Computed values

r²SCAN predicts that a Zn atom (bonded to 4 O at 1.88 to 1.99 Å) in low-density amorphous InGaZnO₄ (5.24 g/cm³) (quenched structure 1, no defects) (remark: such values missed their lab check; a learned potential made the glass) has a ⁶⁷Zn quadrupole coupling C_Q (eQV_zz/h) of -21.9 MHz and a quadrupolar asymmetry parameter ηQ of 0.81.